Simulation summary

r2SCAN meta-GGA run on NiMnCl6 in R-3, #148 finished: maximum local magnetic moment = 3.02 Bohr magnetons, magnetisation μ_0M = 0.36 T, energy gain of the FM state over the most stable alternative spin configuration = 1 meV per magnetic atom
r2SCAN meta-GGA run on Cr4ZnSb4Te in P3m1, #156 finished: maximum local magnetic moment = 3.33 Bohr magnetons, magnetisation μ_0M = 0.00 T, magnitude of the spin polarization at the Fermi level = 26 %, energy gain of the FM state over the most stable alternative spin configuration = -80 meV per magnetic atom
r2SCAN meta-GGA run on GdNiB4 in Cmmm, #65 finished: maximum local magnetic moment = 6.94 Bohr magnetons, magnetisation μ_0M = 1.40 T, magnitude of the spin polarization at the Fermi level = 13 %, energy gain of the FM state over the most stable alternative spin configuration = 1 meV per magnetic atom
DFT (PBE) run on FeGe2 in I4/mcm finished: maximum local magnetic moment = 1.49 Bohr magnetons, magnetisation μ_0M = 0.00 T, magnitude of the spin polarization at the Fermi level = 0.0 %, energy gain of the FM state over the most stable alternative spin configuration = -26 meV per magnetic atom; vs experiment: ordered moment = 1 μB (for Fe, 4.2 K, approximate)
r2SCAN+U run on Mg9Ni4Al2O16 in P4/mmm, #123 finished: maximum local magnetic moment = 1.65 Bohr magnetons, magnetisation μ_0M = 0.00 T, energy gain of the FM state over the most stable alternative spin configuration = -133.5 meV per magnetic atom
r2SCAN+rVV10 run on CrO(OH) in P41, #76 finished: maximum local magnetic moment = 2.33 Bohr magnetons, magnetisation μ_0M = 0.00 T, energy gain of the FM state over the most stable alternative spin configuration = -16 meV per magnetic atom
r2SCAN+U run on Ba2PaMoO6 in Fm-3m, #225 finished: maximum local magnetic moment = 1.69 Bohr magnetons, magnetisation μ_0M = 0.00 T, energy gain of the FM state over the most stable alternative spin configuration = -21 meV per magnetic atom
r2SCAN+U run on MnSnO4 in P21/c, #14 finished: maximum local magnetic moment = 2.61 Bohr magnetons, magnetisation μ_0M = 0.00 T, energy gain of the FM state over the most stable alternative spin configuration = -8.2 meV per magnetic atom